Calculated properties

The (001) face of monoclinic CaAgGa4 (space group C2/m) (15.5 Å thick film) was studied in PBEsol, where its γ_surf equals 1.04 J m⁻².
A neutral indium antisite on the gallium site (site 3 of 5) in trigonal InGa5PSb5 (space group P3m1) (36-atom supercell, referenced to the pure elements) was studied in PBEsol, where its formation enthalpy equals 0.33 eV.
Within r2SCAN, orthorhombic Zr2NbTi3Ge2Si (space group Amm2) is found to have an electronic density of states near the Fermi level (within about 0.4 eV) of 0.436 states/eV per atom and an energy of mixing ΔE_mix (reference states: Zr3Ti3Ge2Si and Nb3Ti3Ge2Si, both in space group P-62m) of -9.240 meV per atom.
Within r2SCAN, the (010) face of monoclinic Mg2AgInS4 (space group Cm) (6.1 Å thick film) is found to have an EA of 4.12 eV.
An iodine atom occupying a tellurium lattice site (site 1 of 2) in monoclinic PbSn5Te6 (space group C2/m) (1/18 substitution) was studied in HSE06 (remark: doubtful: the cells may differ in a second way, such as a distortion that only some of them made, so their differences needn't come from the stated change), where its calculated max. energy gap near EF equals 0.411 eV.
The (10-10) face of hexagonal Mg5Bi (space group P-62m) (19.2 Å thick film) was studied in PBEsol, where its work function φ equals 3.48 eV.
Within r2SCAN, a neutral titanium antisite on the zinc site in tetragonal TiPd3Zn2 (space group P4/mmm) (cell size N_atoms = 24) is found to have an electronic density of states near the Fermi level (within about 0.4 eV) of 0.511 states/eV per atom, a degree of spin polarisation around EF of 17.77 %, a total spin magnetic moment of the cell of 3.551 Bohr magnetons and a highest spin magnetic moment among all atomic sites of 0.784 Bohr magnetons.
Within MACE-MPA-0 (machine-learned potential), the (100) face of triclinic MgTiO3 (space group P-1) (15.1 Å thick film) is found to have a γ_surf of 0.86 J m⁻².
Within r2SCAN+D3(BJ), monoclinic NbCl4 (space group C2/m) is found to have a mean Nb–neighbor distance (7 nearest neighbors) of 2.501 angstrom.
Within DD-RSH-CAM, neutral interstitial zinc in trigonal MgZn5S5Te (space group P3m1) (cell size N_atoms = 48) is found to have a calculated max. energy gap near EF of 1.272 eV and a calculated occupied-unoccupied gap of 1.272 eV.
Within PET-OMat-S (machine-learned potential), rhombohedral CoAgCu2 (space group R3m) is found to have a V/N of 13.2 Å³ per atom.
hexagonal ZrMo6P4 (space group P-6m2) was studied in SevenNet-l3i5 (machine-learned potential), where its formation energy equals -0.70 eV/atom.